Simulation summary

Calculations on SiF3–OSiH3 + H2O (aqueous Si–O cleavage, SiO2 cluster model) (in water alone, 1 additional explicit solvent water, associative mechanism) with r2SCAN-D4/SMD//B3LYP-D4 (remark: this method missed its lab check; no saddle was found, so a constrained structure stands in for it) yield a relative Gibbs energy of TS1 (Si-O formation, 25 °C, separated reactants taken as zero) of 17.9 kJ/mol. Calculations on the reaction in which H2SO5 oxidises the Ge–Ge bond of the germanium model fragment Ge(GeH3)(OH)2-GeH3 in an aqueous medium (3 additional explicit water molecules, 1 M preassociated etchant, stepwise oxidation) with LC-ωPBE-D3(BJ)/SMD//B3LYP-D4 (remark: this method missed its lab check; no saddle was found, so a constrained structure stands in for it) yield a ΔG‡(TS1) vs. separated reactants (Ge–O formation + H transfer, 25 °C) of 54.7 kJ/mol. With LC-ωPBE-D3(BJ)/SMD//B3LYP-D4, we obtain for the aqueous cleavage of the Si-Si bond of SiF3-SiH2CH3 (a cluster model of carbon-doped silicon) by F⁻ (3 further explicit waters, etchant at 1 mol/L, associative path) (remark: this method missed its lab check; no saddle was found, so a constrained structure stands in for it) a relative Gibbs energy of TS1 (Si-F formation, 25 °C, separated reactants taken as zero) of 34.4 kJ/mol. With ωB97M-V/C-PCM//B3LYP-D4, we obtain for the aqueous cleavage of the Si-O bond of SiF3-OSi(OH)3 (a cluster model of SiO2) by OH⁻ (4 further explicit waters, etchant at 1 mol/L, associative path) (remark: this method missed its lab check; the vibrations don't confirm a saddle) a relative Gibbs energy of TS1 (Si-O formation, 25 °C, separated reactants taken as zero) of -25.2 kJ/mol. Calculations on Sn(OH)3-OSn(OH)3 + NH2OH(aq) (Sn–O cleavage, attack via the etchant's O, SnO2 cluster model) (3 additional explicit H₂O, etchant at 1 mol L⁻¹, path starting with binding of the new group at the metal center) with r2SCAN-D4/SMD//B3LYP-D4 (remark: this method missed its lab check; includes the metal's uptake of water; the metal may hold too few waters; forms with a further bridge, which can be much lower, were left out) yield a ΔG‡(TS1) vs. separated reactants (Sn–O formation + H transfer, 25 °C) of -95.4 kJ/mol, a relative free energy of the pre-cleavage intermediate carrying a new non-aqua ligand on the metal (25 °C, sum of isolated reactants set to zero) of -123.1 kJ/mol, a Gibbs free energy of TS2 (Sn–O bond cleavage) relative to the separated reactants at 25 °C of -82.9 kJ/mol and a product-complex free energy at 25 °C, referenced to the free reactants of -84.0 kJ/mol. Calculations on the reaction of H2SO4 with SiF3–OSiH3 (model compound for SiO2) that cleaves the Si–O linkage in aqueous solution (associative route in 1 M pre-associated etchant with 3 extra explicit solvent waters) with PBE0-D3(BJ)/SMD//B3LYP-D4 (remark: this method missed its lab check) yield a relative Gibbs energy of TS1 (Si-O formation, 25 °C, separated reactants taken as zero) of 45.4 kJ/mol and a Gibbs energy change from the separated reactants to the first intermediate (adduct) at 25 °C of 39.6 kJ/mol. With LC-ωPBE-D3(BJ)/SMD//B3LYP-D4, we obtain for the aqueous oxidation of the Al-As bond of Al(OH)2(H2O)-AsH2 (a cluster model of AlAs) by Br2 (3 further explicit waters, etchant at 1 mol/L, multistep oxidation) (remark: this method missed its lab check; no saddle was found, so a constrained structure stands in for it; in ωB97M-V/SMD it lies below a neighboring minimum, so is no barrier from that side; includes the metal's uptake of water; the metal may hold too few waters) a Gibbs energy of the first transition state relative to the separated reactants, As-Br forms and Br-Br breaks, 25 °C of -2.8 kJ/mol and a ΔG‡(TS2) with respect to the separated reactants for As–O bond formation at 25 °C of -215.3 kJ/mol. Calculations on H2O2 oxidation of the Si-H bond in SiH2(NH2)-H, a cluster model of hydrogen-rich nitride or polysilazane, in water (multistep oxidation in 1 M etchant with 3 extra explicit solvent waters) with ωB97M-V/SMD//B3LYP-D4 (remark: this method missed its lab check; no saddle was found, so a constrained structure stands in for it) yield a relative Gibbs energy of TS1 (Si-O formation, 25 °C, separated reactants taken as zero) of 70.5 kJ/mol. With PBE0-D3(BJ)/SMD//B3LYP-D4, we obtain for Si–N bond cleavage by aqueous OH⁻ in the silicon nitride cluster model SiF3-N(SiH3)2 (no further explicit waters, etchant at 1 mol/L, associative path) (remark: this method missed its lab check; no saddle was found, so a constrained structure stands in for it; with so few waters the separated reactants lie too high, so the etchant seems too reactive) a relative Gibbs energy of TS1 (Si-O formation, 25 °C, separated reactants taken as zero) of 27.0 kJ/mol. With PBE0-D3(BJ)/SMD//B3LYP-D4, we obtain for the aqueous oxidation of the Si-H bond of Si(SiH3)2(OH)-H (a cluster model of silicon) by H2O2 (3 further explicit waters, etchant at 1 mol/L, multistep oxidation) (remark: this method missed its lab check; in ωB97M-V/SMD it lies below a neighboring minimum, so is no barrier from that side) a ΔG‡(TS1) vs. separated reactants (Si–O formation + H transfer, 25 °C) of 66.0 kJ/mol. Calculations on aqueous F⁻/NH4⁺ cleavage of the Ge–Ge bond in Ge(GeH3)3–GeH3, a cluster model for germanium (microsolvated by 3 additional H2O, c(preassociated etchant) = 1 mol/L, direct path without an adduct) with ωB97M-V/SMD//B3LYP-D4 (remark: this method missed its lab check; no saddle was found, so a constrained structure stands in for it) yield a Gibbs free energy change from the isolated reactants to the first transition state, where the germanium–fluorine bond forms and the germanium–germanium bond breaks, at 25 °C of 147.4 kJ/mol. Calculations on Ti-O bond breaking by HF2⁻(aq) in TiO2 modeled as a Ti(OH)3-OTi(OH)3 cluster (3 additional explicit H₂O, etchant at 1 mol L⁻¹, path starting with binding of the new group at the metal center) with ωB97M-V/SMD//B3LYP-D4 (remark: this method missed its lab check; includes the metal's uptake of water; the metal may hold too few waters; forms with a further bridge, which can be much lower, were left out) yield a relative Gibbs energy of TS1 (Ti-F formation, 25 °C, separated reactants taken as zero) of 5.6 kJ/mol, a ΔG‡(TS2) with respect to the separated reactants for Ti–F bond formation at 25 °C of -23.3 kJ/mol and a ΔG(separated reactants → Ti-O cleavage TS3) at 25 °C of -22.7 kJ/mol.